Simulation summary

r2SCAN run on YTh₃ (111) (Pm3̄m, #221), film 8.6 angstroms in thickness finished: surface energy = 1.05 J/m2